Formula  System  Method  Bader atomic charge q(N) in the electronic ground state [e]  N Bader charge (core-hole state, incl. hole charge) [e]  Bader electrons gained by the adsorbate upon core-hole creation (overestimates the charge transfer)
clean m-ZrO$_2$(-111)  N atom (bonded to 2 C and Si) of intact adsorbed SiH2(NEt2)2, surface concentration Γ = 0.75 nm⁻²  r2SCAN on r2SCAN+rVV10 geometries  -1.54  -1.32  0.16